r2SCAN run on Pt3AgZn2 (P4/mmm), neutral Zn vacancy, 24-atom cell finished: density of states within about 0.4 eV of the Fermi energy = 0.350 states/eV per atom
r2SCAN run on YPd9In2 (P4/mmm), point defect Y_In^{0}, 24-atom supercell finished: density of states within about 0.4 eV of the Fermi energy = 0.577 states/eV per atom
AM05 run on CsCaP (P4/nmm), point defect Sc_Ca, site fraction 1/8 (remark: doubtful: it includes the strain energy of another functional's geometry) finished: ΔE_sub = 0.6 eV
PBEsol run on In2Ga3As3Sb2 (Imm2), (100)-oriented surface, 4.2-Å-thick slab finished: surface energy σ = 0.4 J/m2
PBEsol+DMFT run on Y2FePt3Ge4 (P-4m2), point defect Y_Pt^{0} (4-fold site), 30-atom supercell finished: largest long-lived d-shell local moment in the paramagnetic state = 1.241 μB, largest instantaneous d-electron local moment = 2.082 μB
PBEsol run on Zn2Mo3O8 (P63mc), Pb substituting for Zn (6-fold site), 1 in 4 (remark: doubtful: this method may have relaxed the cell to another structure than the given one) finished: density of states within about 0.4 eV of the Fermi energy = 0.099 states/eV per atom
LDA run on Sn2SSe3 (Pmn21), neutral Sn vacancy (next to 2 S and 4 Se), 24-atom cell, from the pure elements (remark: doubtful: it includes the strain energy of another functional's geometry) finished: E_form = 2.5 eV
MS-PBEl run on D019 WCo3, point defect Nb_W, site fraction 1/6 finished: density of states within about 0.4 eV of the Fermi energy = 0.614 states/eV per atom, spin polarization near the Fermi level = 3.13 %, net magnetic moment of the simulation cell (spin only) = 7.921 μB, highest spin moment of any atom = 0.569 μB
PBEsol run on dimolybdenum carbide, film, in (11-20) orientation,, ca. 10 Å thick finished: electron work function = 4.1 eV
r2SCAN+rVV10+SOC run on La8Ir3Te4Se (R-3m), point defect Se_Ir^{0}, 32-atom supercell finished: density of states within about 0.4 eV of the Fermi energy = 0.622 states/eV per atom
PBEsol run on WCrFeAl (F-43m) finished: density of states within about 0.2 eV of the Fermi energy = 0.916 states/eV per atom, mean Fermi velocity ⟨vF⟩ = 1.995 10⁵ m/s, spin polarization near the Fermi level = -69.60 %, modulus of rigidity (Hill average) = 121.7 GPa, Hill Young's modulus EH = 313.1 GPa, elastic tensor component C11 = 377.6 GPa
r2SCAN run on Ti6NbMoC4 (R3m), point defect V_Ti^{0} (site 2 of 2), 24-atom supercell finished: mean outward relaxation of the nearest neighbours around the defect = 0.033 Å, largest displacement of a host atom = 0.090 Å
LDA+U run on MgNd2Ni2 (P4/mbm), (100)-oriented surface, 3.7-Å-thick slab finished: net spin moment = 1.3 μB/atom
r2SCAN+SOC run on CaLaPTe (R3m) finished: mh* (harmonic average over directions) = 0.358 mₑ
r2SCAN+rVV10 run on Ba2TiMoO6 (I4/mmm), Cl substituting for O, 1 in 18 (remark: doubtful: it includes the strain energy of another functional's geometry) finished: ΔE_sub = 3.9 eV
LDA run on trigonal Na3InCl6, (0001)-oriented surface, 12.4-Å-thick slab finished: IP = 8.5 eV
PBEsol run on Cr2ZnC (P63/mmc) finished: density of states within about 0.4 eV of the Fermi energy = 0.837 states/eV per atom
PBEsol run on ordered Ta0.75Nb0.25N (Imm2) finished: formation energy from the elements = -1.4 eV/atom
r2SCAN run on Ag2CdSiS4 (Pmn21), Bi substituting for Cd, 1 in 4 finished: ΔE_sub = 2.1 eV
HSE06 run on BaCa2Ti2H14 (I4/mmm), point defect V_H^{0} (4-fold site), 38-atom supercell finished: mean outward relaxation of the nearest neighbours around the defect = -0.129 Å, largest displacement of a host atom = 0.337 Å
HSE06 run on Ra2MgF6 (I4/mmm), point defect V_F^{0} (2-fold site), 45-atom supercell finished: calculated largest Eg near the Fermi energy = 5.580 eV, calculated gap between the highest occupied and lowest unoccupied levels = 1.802 eV, net magnetic moment of the simulation cell (spin only) = 1 μB, highest spin moment of any atom = 0.027 μB
HSE06 run on TaIr (Pmma), Nb substituting for Ir (site 1 of 2), 1 in 12 finished: density of states within about 0.4 eV of the Fermi energy = 0.592 states/eV per atom
r2SCAN run on Ti2Fe3Pt4 (C2/m) finished: net spin moment = 1.0 μB/atom
HSE06 run on CaCrF6 (R-3), point defect V_Ca^{0}, 32-atom supercell (remark: doubtful) finished: calculated largest Eg near the Fermi energy = 1.609 eV
HSE06 run on ScSeCl, nanosheet finished: IP = 6.6 eV
PBEsol run on CdZn3Se2Te2 (R3m), (11-20)-oriented surface, 8.4-Å-thick slab finished: surface energy σ = 0.3 J/m2
HISS run on IrNi3Ge2 (Pmc21), point defect Si_Ge (next to 4 Ir and 5 Ni), site fraction 1/8 finished: density of states within about 0.4 eV of the Fermi energy = 0.207 states/eV per atom
TM run on Mg2PdAu4Zn (P4/mmm), Hg substituting for Au, 1 in 16 (remark: doubtful: it includes the strain energy of another functional's geometry) finished: ΔE_sub = 0.4 eV
HSE06 run on CsRb3C4O4 (Amm2) finished: formation energy from the elements = -0.8 eV/atom
vdW-DF-cx run on La2Pd3AgP4 (P-4m2), point defect As_P (site 3 of 3), 25% As doping finished: density of states within about 0.4 eV of the Fermi energy = 0.351 states/eV per atom
PBEsol run on TaWN (P3m1), (11-20)-oriented surface, 7.6-Å-thick slab finished: surface energy σ = 2.6 J/m2
SOGGA11 run on GaAl5P5As (Pm), point defect Si_P (site 1 of 5), site fraction 1/10 finished: ΔE_sub = 2.5 eV